DFT results

We ran LDA on the (100) surface of NiSi in Pmmn (5.9 Å film) and found that its density of electronic states g(E) within roughly 0.2 eV on either side of the Fermi level is 0.375 states/eV per atom.
We ran PBEsol on the (110) surface of tetragonal Ti2Ag5 in I4/mmm (slab thickness = 6.1 Å) and found that its density of electronic states g(E) within roughly 0.2 eV on either side of the Fermi level is 0.936 states/eV per atom.
We ran HSE06 on monoclinic La2Pd2Au3 in C2/m and found that its density of electronic states g(E) within roughly 0.2 eV on either side of the Fermi level is 0.358 states/eV per atom.
When the (101) surface of Ti5Sb3 in I4/mcm (12.0 Å film) is calculated with LDA, the density of electronic states g(E) within roughly 0.2 eV on either side of the Fermi level is 1.097 states/eV per atom.
We ran PBEsol on the (10-10) surface of Cu3Al in P63/mmc (8.9 Å film) and found that its density of electronic states g(E) within roughly 0.2 eV on either side of the Fermi level is 0.308 states/eV per atom.
When an isolated sheet of monoclinic ScIBr in P21/m (4 ML) is calculated with r²SCAN (remark: doubtful: the cells may differ in a second way, such as a distortion that only some of them made, so their differences needn't come from the stated change), the density of electronic states g(E) within roughly 0.2 eV on either side of the Fermi level is 0.678 states/eV per atom.
When the (001) surface of monoclinic Pt3AgCu8 in C2/m (slab thickness = 6.4 Å) is calculated with r2SCAN+rVV10 (remark: doubtful), the density of electronic states g(E) within roughly 0.2 eV on either side of the Fermi level is 0.334 states/eV per atom.
When the (101) surface of tetragonal MoRh3Zn2 in P4/mmm (slab thickness = 10.9 Å) is calculated with r2SCAN+SOC, the density of electronic states g(E) within roughly 0.2 eV on either side of the Fermi level is 0.669 states/eV per atom.